Calculated properties

compound, space group, system, functional, remark, result, expt.
Ca3SiF10, C2/m, -, DFT (r2SCAN), -, cell volume per atom 14.8 Å³ per atom, -
Hf4MoGe3, I4/mcm, (411) surface, DFT (r2SCAN), -, γ_surf 1.96 J/m2, -
tetragonal MgCd2BeTe4 (magnesium cadmium beryllium telluride), "I-4, tetragonal", -, r2SCAN+rVV10, -, shear modulus μ 18 GPa; Young's modulus (Y) 47 GPa, -
monoclinic intermetallic Cr3Ir2Au2, "P2/m, monoclinic", -, DFT (r2SCAN), -, cell volume per atom 14.8 Å³ per atom, -
orthorhombic Zn4Ga7O4N7HF, "Pmn2_1, orthorhombic", -, HSE06+D3, -, formation energy per atom -1.05 eV atom⁻¹, -
monoclinic LiBTeO5(110) surface, "Cc, monoclinic", -, DFT (r2SCAN), -, γ_surf 0.55 J/m2, -
orthorhombic BaTa2O6 (barium tantalum oxide), "Pmma, orthorhombic", -, DFT (r2SCAN), -, energy to create one oxygen vacancy on a crystal facet 6.14 eV, -
hexagonal LaOsSiH2(11-24) surface, "P6_3/mmc, hexagonal", -, DFT-PBEsol, -, vacuum work function 3.73 eV, -
orthorhombic CsBa4Si5 (cesium barium silicide), "Cmcm, orthorhombic", -, r2SCAN+rVV10, -, cell volume per atom 32.2 Å³ per atom, -
scheelite-type BaWO4, -, -, hybrid DFT (HSE06), -, computed minimum direct band gap 6.39 eV, -
trigonal ZrSeS, "P3m1, trigonal", -, r2SCAN+rVV10, -, computed minimum direct band gap 1.56 eV, -
tetragonal intermetallic VW4, "I4/mmm, tetragonal", -, DFT (r2SCAN), -, net spin moment 0.00 Bohr magnetons per atom, -
Zr3Te7, Pmmn, -, r2SCAN+rVV10, -, ρ 6.13 g/cc; energy above the convex hull of competing phases 34 meV per atom; cohesion energy 4.48 eV atom⁻¹; N(EF) 0.04 per eV per atom, -
monoclinic GaMoO4 (gallium molybdenum oxide), "C2/m, monoclinic", -, DFT (r2SCAN), -, energy above the convex hull of competing phases 84 meV per atom, -
orthorhombic SrNiO2 (strontium nickel oxide), "Pnma, orthorhombic", -, QSGW, -, smallest direct gap from quasiparticle self-consistent GW 4.88 eV, -
monoclinic Y2WO6, -, -, DFT (r2SCAN), -, ρ 6.78 g/cc; energy above the convex hull of competing phases -61 meV per atom; cohesion energy 7.00 eV atom⁻¹, Y2WO6 (P21/m): density = 6630 kg/m³
triclinic CaNbO3 (calcium niobium oxide), "P-1, triclinic", (011) facet, DFT (r2SCAN), -, γ_surf 0.82 J/m2, -
trigonal LiAsTeO6, "P312, trigonal", -, r2SCAN+rVV10, -, net spin moment 0.00 Bohr magnetons per atom, -
Hf5Zr2N2, C2/m, (010) surface, DFT (r2SCAN), -, vacuum work function 3.40 eV, -
Zr2Cu3, I4/mmm, (001) surface, DFT (r2SCAN), -, γ_surf 2.03 J/m2, -
La2SiC, P21/m, -, DFT (r2SCAN), -, cell volume per atom 25.0 Å³ per atom, -
Sc2Zr2Al4C7, P-3m1, -, DFT (r2SCAN), -, formation energy per atom -0.50 eV atom⁻¹, -
B1 LaSb(100) surface, -, -, r2SCAN+D4, -, γ_surf 0.63 J/m2, -
tetragonal La5Si4 (lanthanum silicide), "P4_12_12, tetragonal", -, DFT (r2SCAN), the magnetic order is undecided, net spin moment 0.22 Bohr magnetons per atom, -
monoclinic Ca15MgBi8I8 (calcium magnesium bismuth iodide), "Pc, monoclinic", -, r2SCAN+rVV10, -, cell volume per atom 34.5 Å³ per atom, -
Ca14Ti13O38H3(OH), Pm, -, r2SCAN+U, -, cell volume per atom 11.2 Å³ per atom, -
orthorhombic Ge2Si, "Imma, orthorhombic", -, hybrid DFT (HSE06), -, computed Eg 0.97 eV, -
tetragonal Pb2TiO4 (lead titanium oxide), "P4_2/mbc, tetragonal", -, DFT (r2SCAN), -, net spin moment 0.00 Bohr magnetons per atom, -
orthorhombic Sr6Ni3O11 (strontium nickel oxide), "Immm, orthorhombic", -, DFT (r2SCAN), the magnetic order is undecided, net spin moment 0.12 Bohr magnetons per atom, -
hexagonal intermetallic La3Mg3Ni2Zn, "P-62m, hexagonal", -, DFT-PBEsol, -, incompressibility 57 GPa, -
cubic intermetallic Co2BeAl(110) surface, "Fm-3m, cubic", -, the study of adsorption in HSE06+D4 (starting from r2SCAN's structures), -, COOH adsorption energy (HSE06+D4) -2.39 eV; HCOO adsorption energy (HSE06+D4) -2.59 eV; HSE06-D4 relative adsorption energy ΔΔE_ads(COOH − HCOO) 0.20 eV, -
In4SbAsP2, C2, -, r2SCAN+rVV10, -, cell volume per atom 28.2 Å³ per atom, -